{"formula": "orthorhombic Hf0.5Zr0.5O2(100) on amorphous SiO2", "case": "added N atom (bonded to 1 O at 1.21 Å and 1 Hf at 2.16 Å with an angle of 162°; 0.1 Å into the orthorhombic Hf0.5Zr0.5O2 from the interface) at an O vacancy with added N (charge +3; spin moment 2 μB; 0.1 Å into the orthorhombic Hf0.5Zr0.5O2 from the interface) in a stack", "xc": "HSE06", "remark": "one small model of the interface; the alloy is an ordered stand-in; includes a wider rearrangement of the stack; atoms move off their sites", "IAO partial charge on N in the ground state [e]": -0.17}
{"formula": "Si(001)–Si4O5N2 interface", "case": "added N atom (bonded to 1 H at 1.02 Å and 2 Si at 1.69 to 1.74 Å; 0.2 Å into the amorphous Si4O5N2 from the interface) at an O vacancy with added NH (charge 0; 0.2 Å into the amorphous Si4O5N2 from the interface) in a stack", "xc": "HSE06", "remark": "one small model of the interface", "IAO partial charge on N in the ground state [e]": -1.03}